Calculated properties

1. fluorinated monoclinic HfO2(-111), with 18.3 F per nm², surface F atom (bonded to 2 Hf, and to Zr of the adsorbate; 0.4 Å below the adsorbate-free surface's top heavy atom; F-Hf 2.13 to 2.18 Å, F-adsorbate Zr 2.26 Å) beside intact adsorbed Zr(NMe2)4, coverage 0.76 per nm²: r²SCAN on r²SCAN+rVV10 geometries (remark: the surface is metastable, as it has a lower form; a bond of the surface opens) ground-state q_Bader(F) -0.77 e, final-state Bader charge of F, including the core-hole charge -0.04 e
2. In on Hf's site near the interface of amorphous HfO2 on amorphous In2O3, 1.3 Å into the amorphous HfO2 from interface 1, at a site bonded to 6 O: HISS (remark: one site in one model; a metastable level in HSE06; not converged with the cell's size; the same calculation in HSE06 missed its lab check) E(0/-1) − EV, with EV of amorphous In2O3 1.55 eV
3. titanium nitride in Fm-3m, ordered alloy formed by replacing 1 out of every 8 Ti atoms with Zr, neutral Ti7ZrN8 cell of symmetry Fm-3m, in tension along [100], other stresses relaxed: DFT (PBEsol) Cauchy stress at 13.8% tensile strain 34.2 GPa, Cauchy stress at 15% tensile strain 34.1 GPa, Cauchy stress at 17.5% tensile strain 33.4 GPa, Cauchy stress at 20% tensile strain 32.3 GPa
4. polar orthorhombic (Pca21) Hf0.5Zr0.5O2 with S on 1.56% of the anion sites, stress-free, one quasi-random Hf16Zr16O63S cell, uniform polarization reversal with oxygen crossing the cation planes, through Pbcm: r²SCAN+rVV10 (remark: this method missed its lab check; real films switch at far lower fields) intrinsic coercive field from the maximum slope of the switching path, forward 14.3 MV/cm, Ec (intrinsic, max. path slope, backward) 14.1 MV/cm